{"formula": "CaScMo2O8", "sg": "I-4", "xc": "hybrid DFT (HSE06)", "max abs(m) in Mo atomic spheres [μB]": 0.45}
{"formula": "TlCr3O8", "sg": "C2/m", "xc": "hybrid DFT (HSE06)", "max abs(m) in Cr atomic spheres [μB]": 2.36}
{"formula": "CoTi4(PO4)6", "sg": "R-3", "xc": "hybrid DFT (HSE06)", "max abs(m) in Co atomic spheres [μB]": 2.70}
{"formula": "CaRhF6", "sg": "P312", "xc": "hybrid DFT (HSE06)", "max abs(m) in Rh atomic spheres [μB]": 0.63}
{"formula": "CuAl2(P2O7)2", "sg": "P21/c", "xc": "hybrid DFT (HSE06)", "max abs(m) in Cu atomic spheres [μB]": 0.76}
{"formula": "NaSn2VCl8", "sg": "P2/m", "xc": "hybrid DFT (HSE06)", "max abs(m) in V atomic spheres [μB]": 1.74}
{"formula": "Ba2Sr6MnTi7O24", "sg": "Cmm2", "xc": "hybrid DFT (HSE06)", "max abs(m) in Mn atomic spheres [μB]": 2.62}
{"formula": "PaTe3", "sg": "P2_1/m", "xc": "hybrid DFT (HSE06)", "max abs(m) in Pa atomic spheres [μB]": 0.71}
{"formula": "Na2ZnF5", "sg": "Immm", "xc": "hybrid DFT (HSE06)", "max abs(m) in Zn atomic spheres [μB]": 0.31, "max abs(m) in F atomic spheres [μB]": 0.18}
{"formula": "TlNiInCl6", "sg": "P312", "xc": "hybrid DFT (HSE06)", "max abs(m) in Ni atomic spheres [μB]": 1.69}
{"formula": "Ca3AcTi4O12", "sg": "Pm", "xc": "hybrid DFT (HSE06)", "max abs(m) in Ti atomic spheres [μB]": 0.18}
{"formula": "C5H8BrCuF2NO2", "sg": "P2_1/m", "xc": "hybrid DFT (HSE06)", "max abs(m) in Cu atomic spheres [μB]": 0.80}